formula; space group; system; functional; remark; result
amorphous indium zinc oxide with an atomic In:Zn ratio of 1:3; -; "O atom (neighbours Zn at 2.00 Å (which has 4 O), Zn at 2.00 Å (4 O), Zn at 2.09 Å (4 O), In at 2.16 Å (5 O); 3.21 Å from the defect) at an O vacancy (charge 0; the missing O was bonded to 2 In and 2 Zn; nearest metals In at 1.5 Å, In at 2.0 Å, Zn at 2.5 Å, Zn at 2.9 Å and Zn at 3.0 Å), broadened by 1 eV, energy scale aligned to the experimental peak of ZnO"; LAK with a full core hole on r²SCAN geometries; "such values missed their lab check; a learned potential made the glass; includes a lasting rearrangement of the glass"; "rising-edge energy at 0.25 Mb in the O K-edge absorption spectrum 531.99 eV; intensity-weighted mean energy of the O K-edge absorption (528–548 eV) 538.23 eV; position of the 1st of 2 absorption peaks at the O K edge 533.4 eV; energy of the 2nd of 2 maxima in the oxygen K-edge X-ray absorption spectrum 545.1 eV"
hydroxylated (001) surface of anatase TiO2 with 4.7 terminal OH groups per nm²; -; C atom (bonded to 3 H and C) of intact adsorbed HexSH, at a coverage of 0.78/nm²; r²SCAN on r²SCAN+rVV10 geometries; the real surface's full reconstruction is left out; "net Bader charge of the carbon atom in the ground state 0.03 e; Bader charge on core-ionised C, counting the hole's positive charge -1.09 e; core-hole-induced increase in the adsorbate's Bader electron count (overestimates CT) 0.06"
a Ga dangling bond (backed by three N) with added O near the interface of Al2O3 on Al0.25Ga0.75N(0001); -; 0.8 Å into the Al0.25Ga0.75N from interface 1, the Ga face, (0001), of Al0.25Ga0.75N against Al2O3; HSE; "one site in one model; the passivant also bonds to other atoms"; "net spin moment of the cell at charge -1 0.00 μB; distance from the O atom to its nearest bonded neighbor, Ga, in the -1 charge state 1.831 Å; net atomic charge on the O atom from IAO population analysis, charge state -1 -0.85 e"
TS for the abstraction Ta(CH3)3Cl2 + GeH3 → Ta(CH3)3Cl + GeH3Cl in the gas phase; -; on the doublet potential energy surface; ωB97X-D3(BJ); a structure keeps a stray imaginary mode; "modulus of the imaginary frequency ω‡ 92 cm-1; additional inter-reactant Ta–Ge bond distance 3.16 Å; Mayer bond order of the additional Ta–Ge bond between the two reactants 0.22; total Hirshfeld charge of the reactant 1 fragment -0.25 e; summed atomic spin populations Σρ_spin of the reactant 1 fragment 0.92"
elementary step CH3OH* → CH3* + OH* on Mo(110) at an Cl precoverage of 5.3 nm⁻²; -; in-plane cell area 1.12 nm²; harmonic transition-state theory on RPBE//rev-vdW-DF2; "the layer rearranges into a higher form than its reference, and a lower one may exist; a structure isn't fully relaxed; a lower path, on which other bonds change too, may exist"; log10 kb (s⁻¹ per site, unit coverages) at 300 °C -5.6
wurtzite AlN; P63mc; Tc on Al's site, net spin 5 μB at charge -1 and 4 μB at charge -2; HISS; such values missed their lab check; "structural relaxation energy of the q = -1 state from the atomic positions of the q = -2 state 0.87 eV; SHR in charge state -1, from the geometry of charge state -2 26; effective harmonic phonon energy of the q = -1 potential energy curve in the -1/-2 configuration coordinate diagram 28 meV; structural relaxation energy of the q = -2 state from the atomic positions of the q = -1 state 0.68 eV; SHR in charge state -2, from the geometry of charge state -1 20; effective harmonic phonon energy of the q = -2 potential energy curve in the -1/-2 configuration coordinate diagram 26 meV"
extra Ga atom in low-density amorphous SiO2; -; for q = 0, averaged over cells with only the lowest-energy site of each counted; r²SCAN+rVV10 on r²SCAN geometries; "not checked against measurements; the glass is a bond-switching model"; "solution energy with respect to elemental bulk Ga 2.48 eV; solution energy relative to a free Ga atom -0.55 eV"
2H-tungsten diselenide; -; Re(W)–P(Se) pair, 2H structure with measured lattice constants, Cs-symmetric defect in charge state 0; RPBE; -; d(P–Re) at the defect 2.437 Å
alpha-gallium(III) nitride; -; Fe(Ga)–F(N) pair, charge +2, spin 5/2, about Cs symmetry, nucleus: Ga with 4 N at 1.93 to 1.96 Å, 3.2 Å from the atom with the most spin, mean of 2 alike, the lower in isotropic coupling's size of 2 such; HSE; the isotropic part lacks core polarization; "⁶⁹Ga isotropic hyperfine coupling 6.86 MHz; anisotropic part (A∥ − a_iso)/2 of the ⁶⁹Ga hyperfine interaction 1.34 MHz"
monoclinic gallium(III) oxide; -; H(i)–Fe(Ga) pair, charge 0, spin 2, on the Ga site with 6 O at a mean 2.00 Å, about C1 symmetry, nucleus: Fe with 6 O at 1.99 to 2.30 Å, part of the defect and with the most spin; HSE; "transition-metal guests' couplings missed their lab check; the orbital term is left out, and may be large"; "isotropic hyperfine constant a of iron-57 -19.8 MHz; axial component T of the ⁵⁷Fe hyperfine tensor (A∥ = a_iso + 2T) 5.90 MHz"
HI* → H* + I* on Cl-precovered Ru(0001) (6.9 Cl/nm²); -; in-plane cell area 1.02 nm²; optB88-vdW//rev-vdW-DF2; "the same calculation in rev-vdW-DF2 missed its lab check on clean surfaces' barriers; any barrier to entering the layer is left out"; transition-state energy referenced to the vapour-phase reactant -0.09 eV
trigonal Pd2Al3; P-3m1, no. 164; freestanding [10-10]-oriented nanowire, 0.74 nm in diameter,, Al12Pd8 per period, 20 atoms in total; PBEsol on rescaled r²SCAN geometries; "partly reconstructed from the ideal cut; a lower structure may have been missed"; DOS at EF 0.518 states/(eV atom)
clean (0001) face of Al2O3 in the alpha phase; -; "surface O atom (bonded to 3 Al, and to Si of the adsorbate; 0.1 Å above the adsorbate-free surface's top heavy atom) beside intact adsorbed SiF2, at a coverage of 0.73/nm²"; PBEsol ΔSCF on r²SCAN+rVV10 geometries; "its lab check passed, but had no case like this; partly dissociated, with a bond stretched by over 18%; at best metastable, as a reacted form is lower"; "BE(O 1s) relative to E_vac of the surface prior to adsorption (single-line experimental calibration) 536.96 eV; O 1s relative binding energy (substrate line set to zero) 1.50 eV"
gaseous Sc(vinyl)Cl2; -; name: dichloro(vinyl)scandium; G0W0@ωB97X-D3(BJ)//ωB97X-D3(BJ); not checked against measurements; "binding energy of occupied level 7, counted from the highest, with levels of like energy grouped 15.0 eV; binding energy of occupied level 8, counted from the highest, with levels of like energy grouped 16.8 eV; binding energy of occupied level 9, counted from the highest, with levels of like energy grouped 19.8 eV; binding energy of occupied level 10, counted from the highest, with levels of like energy grouped 23.8 eV; binding energy of occupied level 11, counted from the highest, with levels of like energy grouped 24.0 eV; binding energy of occupied level 12, counted from the highest, with levels of like energy grouped 25.2 eV"
amorphous gallium zinc oxide with an atomic Ga:Zn ratio of 5:1; -; "O atom (bonded to 3 Ga; 3.89 Å from the defect) at interstitial H (charge +1; as a hydroxyl; nearest metals Ga at 2.3 Å, Ga at 2.4 Å, Ga at 2.7 Å, Ga at 2.9 Å and Ga at 3.1 Å)"; LAK on r²SCAN geometries; "such values missed their lab check; a learned potential made the glass"; ¹⁷O quadrupole coupling constant (C_Q) 5.76 MHz
the aqueous oxidation of the Si-H bond of Si(OH)3-H by H2SO5; -; 3 further explicit waters, etchant at 1 mol/L, its parts already together, multistep oxidation; PBE0-D3(BJ)/SMD//B3LYP-D4; "this method missed its lab check; the change with temperature is unreliable"; "log10 of the per-bond transition state theory rate in s⁻¹ at 80 °C with 1 M preformed etchant complex -0.1; log10 of the per-bond transition state theory rate in s⁻¹ at 130 °C with 1 M preformed etchant complex 0.4"
HfZrO4; Pc; Si on Hf's site next to a vacancy of O, polar orthorhombic phase, Hf and Zr in alternate (001) planes, charge +1, spin 1/2, on the O site with 2 Hf and 2 Zr at a mean 2.19 Å, about C1 symmetry, nucleus: Hf with 6 O at 2.02 to 2.28 Å, with the most spin; DD-PBE0 on HSE06 geometries; "hardly checked against measurements for such a metal; this charge is never the stable one; the isotropic part lacks core polarization"; "Hf-177 isotropic HFCC 130 MHz; dipolar ¹⁷⁷Hf hyperfine coupling constant T (A∥ = a_iso + 2T) 10.9 MHz"
zinc substituting for Cu at the (211) twin boundary in θ-CuAl2; -; 2.71 solute atoms/nm²; r²SCAN + Landauer transport; "this method missed its lab check on pure metals' clean boundaries; may include another fault beside the boundary; may not be converged"; "solute-induced increase in specific grain boundary resistance 0.018 fΩ m²; specific resistance 0.932 fΩ m²; average reflection probability R 47.0 %; area-normalized Landauer conductance 0.5041 ×10¹⁵ S/m²"
amorphous oxide with a metal composition of In:Ga:Zn = 2:3:1; -; "Ga atom (bonded to 5 O; 3.76 Å from the defect) at an O vacancy (charge +2; the missing O was bonded to 1 In and 2 Ga; nearest metals Ga at 1.9 Å, Ga at 2.3 Å, In at 2.5 Å, In at 3.0 Å and Ga at 3.2 Å)"; HSE06 on r²SCAN geometries; "such values missed their lab check; a learned potential made the glass"; ⁷¹Ga QCC (C_Q) 9.6 MHz
GaAlAs2 (P-4m2) containing 1.4×10²¹ Mg atoms/cm³ in place of 12.5% of the Ga atoms; -; non-SOC calculation, ordered alloy host at its undoped r2SCAN lattice constants, periodic neutral impurity array; r²SCAN; not checked against measurements; "EV − EF 0.249 eV; CBM position above EF 1.838 eV"
Pt(111) (clean surface); -; ordered monolayer of the carboxylic acid C12H22O2 (R-COOH → RCOO* + ½ H2, R = undec-10-enyl), 1-molecule cell, 5 molecules/nm²; rev-vdW-DF2; -; "tail gauche bond count 0 per cell; ⟨N_bonds⟩ (molecule–surface) 2 per molecule; mean O_ads–Pt_surf bond length 2.12 Å"
Si2H6* → SiH3SiH2* + H* on F-precovered, Si-terminated tetragonal WSi2(112) (16.9 F/nm²); -; in-plane cell area 1.24 nm²; r²SCAN+rVV10//rev-vdW-DF2; "the same calculation in rev-vdW-DF2 missed its lab check on clean surfaces' barriers; the surface itself rearranges; the layer rearranges into a lower form than its reference; the layer has a lower arrangement that the search missed; counts from the reactant's rearranged layer; the top may be too high, as its layer is in a higher form than the reactant's; may include a further rebuilding of the surface"; "activation energy from the adsorbed reactant 1.40 eV; reverse Ea relative to isolated adsorbed products 1.21 eV"
reaction HCOOH* → HCO* + OH* on Ir(111) precovered with 2.5 Me-amd per nm²; -; 1.61 nm² cell, Me-amd: N,N'-dimethylacetamidinate; r²SCAN+rVV10//rev-vdW-DF2; "the same calculation in rev-vdW-DF2 missed its lab check on clean surfaces' barriers; it binds differently on the clean surface; the clean surface's cell may differ in width"; transition-state energy relative to that on the clean surface, both referenced to the gas phase -0.09 eV
metathesis reaction MoOF4 + BCl3 → MoOClF3 + BCl2F in the gas phase; -; -; ωB97X-D3(BJ); -; "R_Mo–F (reacting bond in reactant 1) 1.84 Å; Mayer's bond order for the reacting molybdenum-fluorine bond in the first-listed reactant 0.90; q_Hirshfeld(Mo) in the first reactant 1.13 e; second reactant's reacting B–Cl bond length 1.74 Å; BO_Mayer(B–Cl) of the reacting bond in reactant 2 1.33; B Hirshfeld charge (reactant 2) 0.16 e"
breaking of the Si-O bond in a cluster model of SiO2, Si(OH)3-OSi(OH)3, on reaction with H3PO4 in the aqueous phase; -; associative alternative to the lowest reaction path identified, at 1 M etchant with 6 more explicit waters; LC-ωPBE-D3(BJ)/SMD//B3LYP-D4; this method missed its lab check; effective activation Gibbs energy at 25 °C (maximum rise above the lowest preceding minimum, reactants included) 72.8 kJ mol⁻¹
FE Hf0.5Zr0.5O2(111) (Pca2_1) between (111)-oriented platinum plates with no voltage across them; -; 6 cation planes thick, ordered alloy, fcc Pt strained to fit the film, abrupt single-domain model, polarization counted from cubic fluorite, with Si in place of all the outermost cations at its top interface, polarized toward the top interface, at the interface that the polarization points toward; r²SCAN+rVV10; "not checked against measurements; an electrode reconstructed; the film reconstructed here"; "d_int (last cation plane of the film to first plane of the electrode) 2.70 Å; Δz_buckling (first electrode layer) 0.40 Å; Bader charge per unit area of the electrode half nearer the interface -1.23 e/nm²; average Bader charge per O atom in the film's outermost O layer -1.46 e; furthest extent of the film's oxygen beyond its last cation layer towards the electrode 1.08 Å"
gas-phase reaction BH(CH3)2 + H2 → BH2CH3 + CH4; -; -; r²SCAN-D4//ωB97X-D3(BJ); the same calculation in ωB97M-V missed its lab check on activation energies; activation enthalpy ΔH‡ at 298 K for the singlet pathway from isolated reactants 83.7 kJ mol⁻¹
baddeleyite (zirconium dioxide); -; Ti(Zr)–Mg(Zr) pair, charge -2, atom: Mg with 7 O at 2.08 to 2.53 Å, part of the defect; r²SCAN; -; net Bader charge on Mg in the ground state 1.71 e
C; Fd-3m; vanadium (V, which isn't a vacancy) on C's site, net spin 0 μB at charge +1 and 1 μB at charge 0; HSE; such energies were too low in their lab check; "vertical emission energy for radiative electron capture at charge state +1 3.19 eV; vertical absorption energy for exciting an electron from the defect at charge 0 to the conduction band 4.31 eV; vertical PL energy, valence band hole captured by the defect at q = 0 0.98 eV; vertical optical transition energy for hole ionization at q = +1 2.10 eV"
H-passivated Si(100)-2×1 surface made up of H–Si–Si–H dimers; -; band of the symmetric C-H stretch of CH2 bonded to C and N (3 modes per cell) at the reacting site after the step Si-H* + Hf(NEt2)4 → Si-Hf(NEt2)3* + HNEt2, in-plane cell area of 1.2 nm²; GGA-PBEsol; the product may have lower forms; intensity-weighted average harmonic wavenumber 2857 cm-1
amorphous oxide with a metal composition of In:Ga:Zn = 4:1:1; -; "O atom (bonded to 4 In; 3.00 Å from the defect) at interstitial H (charge -1; as H on metal; nearest metals In at 1.8 Å, In at 3.1 Å, In at 3.4 Å, In at 3.5 Å and In at 3.5 Å)"; r²SCAN; "not checked against measurements; a learned potential made the glass; usually not the lowest form at this charge; without the cell's charged background, about 0.2 eV higher per unit of positive charge; with the core hole its sign may differ"; "initial-state O 1s core-level shift (CLS) from the mean O binding energy in the defect-free film -0.35 eV; initial-state O 1s core-level binding energy shift relative to the same atom in the defect-free structure -0.16 eV"
two-Hf-backed O dangling-bond trap near the amorphous HfO2/single-layer MoS2 interface; -; 1.2 Å into the amorphous HfO2 from interface 1, total charge 0, reaction: O-H → bare O + H on a nearby anion; r²SCAN+rVV10; "one path at one site in one model; the products have a lower arrangement; not checked against measurements"; "Ea,rev 0.28 eV; reaction energy ΔEr (EFS − EIS) 0.52 eV"